DFT results

compound; space group; case; theory; result
tetragonal Ca8As5S; I-4, #82; Sn on the As site (Sn_As) (site 2 of 2), 1 in 10; SOGGA11; density of states within about 0.4 eV of the Fermi level 0.122 states/eV per atom
YSc6N7; Immm; As substituting for N (site 4 of 4), 1 in 14; DFT-PBEsol; density of states within about 0.4 eV of the Fermi level 0.075 states/eV per atom
monoclinic In4Ga3Sb7; Cm, #8; Zn on the In site (Zn_In) (site 1 of 4), 1 in 12; PET-OMat-S (machine-learned potential); substitution energy 0.17 eV
Ga2AsSb; Pmn21; (100) surface, 10.4 Å film; DFT-r2SCAN; electron affinity 4.00 eV